Computed values

Within r²SCAN+rVV10, tetragonal ordered CdSn₀.₅Ge₀.₅As₂ in I4̄ is found to have a formation enthalpy of -0.2 eV per atom.

monoclinic CrBe₂F₆ in P2₁/c was studied in r²SCAN+U+rVV10, where its formation enthalpy equals -3.2 eV per atom.

Within r2SCAN, VFeB2 in Pmc21 is found to have a formation enthalpy of -0.5 eV per atom.

orthorhombic ThCs₂As₂ in Ibam was studied in r²SCAN+rVV10, where its formation enthalpy equals -0.8 eV per atom.

cryolite-type LuNa₃F₆ was studied in r2SCAN, where its formation enthalpy equals -3.5 eV per atom.

hexagonal FeNaO₂ in P6₃/mmc was studied in r²SCAN+rVV10, where its formation enthalpy equals -1.8 eV per atom. Measurements on FeNaO2 (orthorhombic, Pna21) find a formation enthalpy of -698.3 kJ/mol (298 K).

Within r²SCAN+rVV10, Bi2ThSe5 in P-3m1 is found to have a formation enthalpy of -1.0 eV per atom.

Within r²SCAN+rVV10, monoclinic CuCs₂B₂O₅ in Cc is found to have a formation enthalpy of -2.0 eV per atom.

trigonal Li₂SiF₆ in P3̄1m was studied in r2SCAN, where its formation enthalpy equals -3.4 eV per atom. As measured, Li2SiF6 (P321) has a formation enthalpy of -2880 kJ/mol (298.15 K).

Within r2SCAN, hexagonal FeY₅Sb₃ in P6₃/mcm is found to have a formation enthalpy of -0.8 eV per atom.

Within r²SCAN+rVV10, monoclinic TaTiRb₂Te₆ in P2/c is found to have a formation enthalpy of -0.8 eV per atom.

Within PBE, tetragonal MnNaAs in P4/nmm is found to have a formation enthalpy of -0.4 eV per atom.

cubic NbBaO₃ was studied in PBE, where its formation enthalpy equals -2.8 eV per atom.

BaSi3O7 in C2 was studied in r2SCAN, where its formation enthalpy equals -3.1 eV per atom.

tetragonal Pt₃TmB in I4mm was studied in PBE, where its formation enthalpy equals -0.9 eV per atom.

Within PBE, hexagonal OsB is found to have a formation enthalpy of -0.2 eV per atom.

monoclinic Bi₃TeSe₂F₃ in Cm was studied in r²SCAN+rVV10, where its formation enthalpy equals -1.3 eV per atom.

Within r²SCAN+rVV10, monoclinic Hg₃Li₈S₆ in C2 is found to have a formation enthalpy of -1.1 eV per atom.

tetragonal Rh₂NdSi₂ in I4/mmm was studied in PBE, where its formation enthalpy equals -1.1 eV per atom.

Within r2SCAN, rhombohedral MnCoSe₃ in R3c is found to have a formation enthalpy of -0.5 eV per atom.

orthorhombic CrB₄ in Immm was studied in r2SCAN, where its formation enthalpy equals -0.3 eV per atom.

Within PBE, hexagonal Ru₃GdB₂ in P6/mmm is found to have a formation enthalpy of -0.4 eV per atom.

trigonal Sr₂BaSb₂ in P3̄m1 was studied in PBE, where its formation enthalpy equals -1.0 eV per atom.

cubic MnNaH₃ in Pm3̄m was studied in r2SCAN, where its formation enthalpy equals -0.1 eV per atom.

Within r2SCAN, K2HgCoF6 in C2/m is found to have a formation enthalpy of -2.4 eV per atom.

Within r2SCAN, NaLiMn2Cl6 in Pmn21 is found to have a formation enthalpy of -1.8 eV per atom.

Tl2PbBr6 in Fm-3m was studied in HSEsol, where its formation enthalpy equals -0.7 eV per atom.

Na3LiCl4 in Pm-3m was studied in r2SCAN, where its formation enthalpy equals -2.1 eV per atom.

Within r2SCAN, tetragonal Mn₂Na₂OS₂ in I4/mmm is found to have a formation enthalpy of -1.4 eV per atom.

Li4Pt3O8 in R-3m was studied in r2SCAN, where its formation enthalpy equals -1.3 eV per atom.

Within r²SCAN+rVV10, monoclinic Th₂FeS₅ in C2/c is found to have a formation enthalpy of -1.9 eV per atom.

Within r2SCAN, tetragonal ZnNb in P4/mmm is found to have a formation enthalpy of -0.1 eV per atom.